First-principles data

With r2SCAN meta-GGA, we obtain for SiGeO4 (Pnc2) a lowest Γ-point phonon frequency excluding acoustic modes (imaginary reported as negative) of 242.4 cm-1, an ε<sub>∞</sub> (isotropic average) of 3.680 and a directionally averaged long-wavelength refractive index of 1.918. Calculations on CuAl (Pm-3m) (+1.6% biaxial strain in the (001) plane) with r2SCAN meta-GGA yield a lowest Γ-point phonon frequency excluding acoustic modes (imaginary reported as negative) of 260.5 cm-1. Calculations on CsBeBrCl<sub>2</sub> (#9) (+2.4% uniaxial strain along [100]) with DFT (PBEsol) yield a lowest Γ-point phonon frequency excluding acoustic modes (imaginary reported as negative) of 36.24 cm-1, an ε<sub>∞</sub> (isotropic average) of 2.660 and a directionally averaged long-wavelength refractive index of 1.631. With rVV10, we obtain for C6Br4O6Ru2 (C2/m) a lowest Γ-point phonon frequency excluding acoustic modes (imaginary reported as negative) of 30.72 cm-1. Calculations on Ba<sub>2</sub>AuP (#225) with MACE-MPA-0 (machine-learned potential) yield a lowest Γ-point phonon frequency excluding acoustic modes (imaginary reported as negative) of 59.55 cm-1. Calculations on AlNbO4 (F-43m) with PBEsol+U yield a lowest Γ-point phonon frequency excluding acoustic modes (imaginary reported as negative) of 51.01 cm-1, an ε<sub>∞</sub> (isotropic average) of 2.319, a directionally averaged long-wavelength refractive index of 1.523 and a refractive index difference n<sub>e</sub> − n<sub>o</sub> of 0.000. Calculations on CsKIn2O2 (Cm) with PET-OMat-S (machine-learned potential) yield a lowest Γ-point phonon frequency excluding acoustic modes (imaginary reported as negative) of 48.87 cm-1. With r2SCAN meta-GGA, we obtain for In<sub>4</sub>AlP<sub>4</sub>As (#44) a lowest Γ-point phonon frequency excluding acoustic modes (imaginary reported as negative) of 52.98 cm-1. Calculations on InGaAlBSb<sub>4</sub> (#82) with PET-OMAD-S (machine-learned potential) yield a lowest Γ-point phonon frequency excluding acoustic modes (imaginary reported as negative) of 58.73 cm-1. With SevenNet-l3i5+D3(BJ) (machine-learned potential), we obtain for Sb<sub>2</sub>SnSe<sub>5</sub> (#1) (-2.4% biaxial strain in the (001) plane) a lowest Γ-point phonon frequency excluding acoustic modes (imaginary reported as negative) of 25.70 cm-1. Calculations on CuAu-ordered copper indium sulfide (#115) with WC yield a lowest Γ-point phonon frequency excluding acoustic modes (imaginary reported as negative) of 64.66 cm-1. With LC-ωPBE, we obtain for YTlSSe (P-6m2) (-2.4% uniaxial strain along [0001]) a lowest Γ-point phonon frequency excluding acoustic modes (imaginary reported as negative) of 36.02 cm-1.